DFT results

AlIn4As3Sb2 (R3m), +1.5% (0001) biaxial strain, out-of-plane dimension fixed
functional: MACE-MPA-0 (machine-learned potential)
remark: without LO-TO splitting
top optical phonon: 264 cm⁻¹

ZrW2S5Se (Cm), +1.5% biaxial strain in the (001) plane
functional: r²SCAN+rVV10
remark: without LO-TO splitting
top optical phonon: 423 cm⁻¹

In3AlAs2Sb2 (Pmm2), +3% uniaxial strain along [010], other dimensions held
functional: r2SCAN
remark: without LO-TO splitting
top optical phonon: 313 cm⁻¹

AgBaSeF (P4/nmm), +2% [100] uniaxial strain
functional: PET-OMAD-S+D3(BJ) (machine-learned potential)
remark: without LO-TO splitting
top optical phonon: 265 cm⁻¹

AlIn2Sb3 (I-4m2)
functional: PBEsol
remark: without LO-TO splitting
top optical phonon: 305 cm⁻¹

Pt2Ti2GeC (R3m)
functional: r2SCAN
remark: without LO-TO splitting
top optical phonon: 348 cm⁻¹

inverse Heusler GaFeMn2 (F-43m)
functional: PBEsol
remark: doubtful; without LO-TO splitting
top optical phonon: 279 cm⁻¹

CuLaSb (I41md)
functional: MACE-MPA-0 (machine-learned potential)
remark: without LO-TO splitting
top optical phonon: 193 cm⁻¹

Sn3Rh3Zr3Li2Na (Imm2), pressurized to 3 GPa
functional: PET-MAD-S 1.6+D3(BJ) (machine-learned potential)
remark: without LO-TO splitting
top optical phonon: 385 cm⁻¹

GaTaTiC (P-3m1), +3% (0001) biaxial strain, out-of-plane dimension fixed
functional: PBEsol
remark: without LO-TO splitting
top optical phonon: 658 cm⁻¹

HgCs4P2 (R-3m)
functional: PET-OMAD-S (machine-learned potential)
remark: without LO-TO splitting
top optical phonon: 322 cm⁻¹

RhRb3H6 (Fm-3m), -1.6% [110] uniaxial strain
functional: r2SCAN
remark: without LO-TO splitting
top optical phonon: 1942 cm⁻¹

B5Bi2As2Sb (R3m), +2% biaxial strain in the (0001) plane
functional: r2SCAN
remark: without LO-TO splitting
top optical phonon: 653 cm⁻¹

NbHfSe2Te2 (P-3m1)
functional: rVV10
remark: without LO-TO splitting
top optical phonon: 241 cm⁻¹

B5N2PAs2 (R3m)
functional: PET-OMAD-S (machine-learned potential)
remark: without LO-TO splitting
top optical phonon: 1090 cm⁻¹

PbAlSc3 (Pm-3m)
functional: LDA
remark: without LO-TO splitting
top optical phonon: 456 cm⁻¹